Formula; System; Method; Remark; Vacuum level shift relative to the unmodified surface, referenced to the electrostatic potential deep in the slab [eV]
amorphous HfO2 surface with an initial OH density of 6.7 nm⁻², after uptake of 3.3 HF nm⁻²; 1.20 nm² surface cell; r²SCAN+rVV10; "a rebuilt layer, which a real surface needn't reach; one patch of a glass that a learned potential made"; 0.48
HCl adsorbed at 0.6 nm⁻² on hydroxylated bixbyite In2O3(111) bearing 3.4 bridge-bonded OH per nm²; 1.78 nm² surface cell; HSE06//r²SCAN+rVV10; a rebuilt layer, which a real surface needn't reach; 0.38